We ran hybrid DFT (HSE06) on an ultrathin sheet of hexagonal PbAt2 (P63mc, no. 186) (4L) and found that its ionization potential is 6.06 eV. We ran hybrid DFT (HSE06) on the (100) surface of Ca4BiTe2I (I4/mmm) (6.3 Å film) and found that its ionization potential is 4.69 eV. When C_{B} (site 3 of 3) in monoclinic Ti2B3 (C2/c, no. 15) (substitution level 1/30) is calculated with DFT (PBEsol), the substitutional energy is 0.43 eV. We ran PET-OMat-S (machine-learned potential) on RhPtNiGa (F-43m) and found that its bulk modulus B_0 is 196 GPa.